Formula & Space group & Method & Result \\
\hline
Cu$_2$GeNiO$_4$ & Fmm2 & r²SCAN+U & number of electrons in occupied 4p states per Ge atom 1.0; DOS-weighted average of E − E$_F$ over occupied Ge 4p states -7.01 eV; number of electrons in occupied 2p states per O atom 5.1; DOS-weighted average of E − E$_F$ over occupied O 2p states -5.72 eV \\
Ge$_3$La$_2$Mn & Pmm2 & r2SCAN meta-GGA & number of electrons in occupied 5d states per La atom 2.2; DOS-weighted average of E − E$_F$ over occupied La 5d states -2.29 eV; number of electrons in occupied 4f states per La atom 0.2; DOS-weighted average of E − E$_F$ over occupied La 4f states -1.63 eV; number of electrons in occupied 3d states per Mn atom 5.5; DOS-weighted average of E − E$_F$ over occupied Mn 3d states -3.27 eV \\
Gd$_2$LiO$_6$Ru & P2$_1$/c & r2SCAN meta-GGA & number of electrons in occupied 2p states per O atom 4.9; mean energy of the filled oxygen 2p states measured from the valence band edge -2.70 eV \\
Rb2LiNd(BO3)2 & Pbcm & r2SCAN meta-GGA & number of electrons in occupied 4p states per Rb atom 5.9; mean energy of the filled rubidium 4p states measured from the valence band edge -9.35 eV; number of electrons in occupied 5d states per Nd atom 1.2; mean energy of the filled neodymium 5d states measured from the valence band edge -2.39 eV; number of electrons in occupied 2p states per B atom 1.1; mean energy of the filled boron 2p states measured from the valence band edge -3.69 eV \\
C$_{11}$H$_{14}$N$_2$O$_3$Pt & P$\bar{1}$ & r²SCAN+rVV10 & number of electrons in occupied 2p states per C atom 2.7; mean energy of the filled carbon 2p states measured from the valence band edge -5.67 eV; number of electrons in occupied 2p states per O atom 4.5; mean energy of the filled oxygen 2p states measured from the valence band edge -4.69 eV \\
KZn2(BO3)Cl2 & R32 & r2SCAN meta-GGA & number of electrons in occupied 2p states per O atom 5.2; mean energy of the filled oxygen 2p states measured from the valence band edge -3.07 eV; number of electrons in occupied 3p states per Cl atom 5.7; mean energy of the filled chlorine 3p states measured from the valence band edge -1.40 eV \\
O$_6$PaSr$_2$Yb & R$\bar{3}$m & r2SCAN meta-GGA & number of electrons in occupied 5d states per Yb atom 1.3; mean energy of the filled ytterbium 5d states measured from the valence band edge -3.42 eV; number of electrons in occupied 4f states per Yb atom 13; mean energy of the filled ytterbium 4f states measured from the valence band edge -1.29 eV; number of electrons in occupied 6d states per Pa atom 1.7; mean energy of the filled protactinium 6d states measured from the valence band edge -3.81 eV \\
CaO$_2$Y$_2$ & I4/mmm & r²SCAN+rVV10 & number of electrons in occupied 4d states per Y atom 1.4; DOS-weighted average of E − E$_F$ over occupied Y 4d states -4.16 eV; number of electrons in occupied 2p states per O atom 4.9; DOS-weighted average of E − E$_F$ over occupied O 2p states -5.54 eV \\
AlAu$_4$CaIn$_2$ & R$\bar{3}$m & r2SCAN meta-GGA & number of electrons in occupied 5d states per Au atom 9.7; DOS-weighted average of E − E$_F$ over occupied Au 5d states -5.11 eV; number of electrons in occupied 5s states per In atom 1.4; DOS-weighted average of E − E$_F$ over occupied In 5s states -5.62 eV; number of electrons in occupied 5p states per In atom 2.4; DOS-weighted average of E − E$_F$ over occupied In 5p states -3.42 eV \\
Ba$_8$IrO$_2$ & C2/m & r²SCAN+rVV10 & number of electrons in occupied 5p states per Ba atom 5.9; DOS-weighted average of E − E$_F$ over occupied Ba 5p states -14.17 eV; number of electrons in occupied 5d states per Ir atom 8.9; DOS-weighted average of E − E$_F$ over occupied Ir 5d states -1.96 eV; number of electrons in occupied 2p states per O atom 5.3; DOS-weighted average of E − E$_F$ over occupied O 2p states -3.84 eV \\
CGa$_2$OSc$_6$ & P4/mmm & r2SCAN meta-GGA & number of electrons in occupied 2p states per C atom 3.5; DOS-weighted average of E − E$_F$ over occupied C 2p states -2.94 eV; number of electrons in occupied 2p states per O atom 4.9; DOS-weighted average of E − E$_F$ over occupied O 2p states -7.13 eV \\
MgAg8Ga4 & C2/m & r2SCAN meta-GGA & number of electrons in occupied 4d states per Ag atom 9.8; DOS-weighted average of E − E$_F$ over occupied Ag 4d states -5.32 eV; number of electrons in occupied 4s states per Ga atom 1.4; DOS-weighted average of E − E$_F$ over occupied Ga 4s states -6.36 eV; number of electrons in occupied 4p states per Ga atom 2.6; DOS-weighted average of E − E$_F$ over occupied Ga 4p states -3.47 eV \\
AmO$_4$Rb$_4$ & C2/m & r2SCAN meta-GGA & number of electrons in occupied 4p states per Rb atom 5.9; DOS-weighted average of E − E$_F$ over occupied Rb 4p states -12.26 eV; number of electrons in occupied 6d states per Am atom 1.4; DOS-weighted average of E − E$_F$ over occupied Am 6d states -3.28 eV; number of electrons in occupied 5f states per Am atom 5.9; DOS-weighted average of E − E$_F$ over occupied Am 5f states -1.63 eV \\
InLa$_3$Rh$_8$ & R3m & r2SCAN meta-GGA & number of electrons in occupied 5d states per La atom 2.2; DOS-weighted average of E − E$_F$ over occupied La 5d states -2.53 eV; number of electrons in occupied 4f states per La atom 0.2; DOS-weighted average of E − E$_F$ over occupied La 4f states -1.72 eV; number of electrons in occupied 4d states per Rh atom 8.3; DOS-weighted average of E − E$_F$ over occupied Rh 4d states -2.25 eV \\
AlCs$_2$GaSe$_4$ & C2 & r²SCAN+rVV10 & number of electrons in occupied 4p states per Se atom 4.8; mean energy of the filled selenium 4p states measured from the valence band edge -1.59 eV \\
Ga$_{10}$NiSr$_3$ & Pmmm & r2SCAN meta-GGA & number of electrons in occupied 3d states per Ni atom 8.9; DOS-weighted average of E − E$_F$ over occupied Ni 3d states -1.86 eV; number of electrons in occupied 4s states per Ga atom 1.1; DOS-weighted average of E − E$_F$ over occupied Ga 4s states -6.53 eV; number of electrons in occupied 4p states per Ga atom 2.4; DOS-weighted average of E − E$_F$ over occupied Ga 4p states -2.83 eV \\